Relaxed structures from a DFT study of these cases:
- bis(ethylbenzene)molybdenum adsorbed on bare amorphous HfO2
- the reaction Mo(PhEt)2 → Mo(PhEt)* + PhEt (Mo(PhEt)2 = bis(ethylbenzene)molybdenum) on bare amorphous HfO2

They can include metastable forms and reference structures, such as a clean host or a free molecule. Learned potentials proposed many of the starting structures, and made any amorphous part.

A slab (C16H26Hf28MoO59), relaxed in r2SCAN+rVV10 with the first 49 atoms held:
130
Lattice="11.0452 0 0 -0.3012 10.8186 0 0 0 35" pbc="T T F"
H 3.936 6.808 6
O 4.146 7.474 6.655
H 0.503 1.544 7.021
H 2.618 3.776 7.006
O 1.034 0.885 7.479
O 1.971 3.436 7.627
H 6.892 8.544 7.691
O 1.544 9.102 7.87
O 9.528 8.735 8.066
Hf 3.057 7.979 8.209
H 4.377 10.627 8.22
O 2.018 6.307 8.3
O 4.565 9.685 8.312
O 6.901 8.256 8.61
Hf -0.088 9.996 8.558
O 10.165 4.413 8.75
Hf 2.333 1.742 8.914
O 4.261 1.958 8.916
Hf 1.026 4.792 8.981
H 6.879 6.044 8.958
O 9.872 0.572 9.287
O 6.962 5.309 9.578
O 7.57 2.533 9.751
Hf 8.725 8.243 9.782
O 1.72 0.124 9.932
Hf 5.617 9.168 10.042
O 1.548 3.061 10.13
Hf 8.717 4.309 10.109
O 3.958 7.954 10.117
Hf 5.618 2.347 10.356
O 9.403 6.454 10.39
O 10.53 9.066 10.431
O 5.564 0.263 10.567
Hf 8.797 1.012 10.78
O 7.66 9.826 10.836
O 0.983 5.385 10.872
O 5.046 4.194 10.951
O 6.887 7.56 10.973
O 9.74 2.813 11.216
Hf 6.206 5.764 11.69
O 1.466 8.172 11.661
Hf 0.732 10.249 11.7
Hf -0.152 6.857 11.828
Hf 0.517 3.438 11.92
O 7.726 4.499 11.956
O 4.279 2.08 12.061
O 6.846 1.814 12.203
Hf 3.387 7.977 12.179
O 5.192 9.052 12.168
O 9.94 0.189 12.283
O 4.166 6.13 12.333
O 0.995 1.493 12.371
O 2.813 10.202 12.524
Hf 5.138 0.294 12.634
O 10.316 5.066 12.609
Hf 3.999 3.959 12.744
Hf 7.386 8.715 12.753
O 9.421 8.084 12.854
O 2.026 4.133 13.159
O 6.763 6.888 13.421
Hf 7.43 3.101 13.648
O 6.678 10.441 13.577
O 5.748 4.414 13.657
O 0.454 9.919 13.73
Hf 10.737 1.044 14.017
O 0.482 6.852 13.991
O -0.077 3.127 14.154
O 3.016 8.135 14.226
O 8.745 1.661 14.415
O 4.458 0.255 14.513
O 3.791 2.896 14.559
Hf 10.367 5.145 14.595
O 8.384 4.699 14.69
Hf 10.25 8.562 14.808
Hf 2.299 10.115 14.765
Hf 1.907 3.275 15.016
O 7.925 8.662 14.952
O 1.525 1.259 15.107
O 6.29 2.443 15.212
Hf 7.555 6.508 15.211
Hf 7.638 10.773 15.274
O 3.409 5.251 15.414
O 9.671 10.452 15.42
Hf 2.06 6.738 15.473
O 9.56 6.774 15.666
Hf 5.072 4.134 15.798
O 0.898 4.905 15.83
O 1.04 8.693 15.889
Hf 4.916 1.046 16.298
O 6.267 5.669 16.351
H 3.55 8.066 16.381
O 6.613 0.102 16.699
O 3.073 10.55 16.658
O 4.475 2.807 17.146
C 3.299 7.81 17.43
H 9.346 10.222 17.714
C 2.111 7.014 17.772
H 1.102 7.547 17.785
H 0.374 1.04 18.048
H 9.584 7.68 18.008
H 5.35 8.227 18.003
Mo 1.878 9.404 18.063
H 1.488 3.395 18.212
C 4.482 7.615 18.227
H 7.947 8.298 18.297
H 0.175 5.528 18.436
C 0.892 0.307 18.654
C 8.979 8.317 18.659
C 9.504 9.746 18.685
H 2.724 1.422 18.776
C 2.206 6.021 18.821
C -0.084 9.901 19.021
C 2.186 0.56 19.16
C 1.124 3.751 19.181
C 0.95 5.262 19.161
C 4.517 6.681 19.214
H 0.183 3.243 19.402
H 8.918 10.33 19.406
C 3.387 5.844 19.476
H 8.975 7.866 19.654
H 5.417 6.552 19.804
H 1.853 3.434 19.928
C 0.586 9.023 19.917
C 2.631 10.391 19.864
H 0.583 5.592 20.142
H 0.123 8.065 20.133
H 3.475 5.073 20.234
C 1.962 9.179 20.23
H 3.654 10.566 20.166
H 2.491 8.406 20.772
